DFT results

VMoPt4 (Pmmm) | optB86b-vdW (remark: doubtful: it includes the strain energy of another functional's geometry) | formation energy: -0.47 eV per atom
In3P2N (P3m1) | r2SCAN | formation energy: -0.11 eV per atom
CsKPdCl4 (Pmmm) | LAK (remark: doubtful: it includes the strain energy of another functional's geometry) | formation energy: -1.73 eV per atom
La3AlC (Pm-3m) | PBEsol | formation energy: -0.17 eV per atom
HfS2Br2 (P-1) | LDA (remark: doubtful: it includes the strain energy of another functional's geometry) | formation energy: -1.43 eV per atom
HfGeN2O (I4mm) | PBEsol | formation energy: -1.24 eV per atom
PtPbAsO6 (P312) | r2SCAN | formation energy: -1.04 eV per atom
Fr2Cs2CuBr3 (Cmmm) | BLYP+SOC | formation energy: -1.36 eV per atom
ordered Mg0.75Zn0.25S0.75Te0.25 (Pm) | PBEsol | formation energy: -1.13 eV per atom
CaNiSi2 (R3m) | PBEsol | formation energy: -0.58 eV per atom
Mg3Cd2ZnO6 (Amm2) | LDA (remark: doubtful: it includes the strain energy of another functional's geometry) | formation energy: -2.16 eV per atom
In2ScTi5Ag4 (I4/mmm) | PBEsol | formation energy: -0.07 eV per atom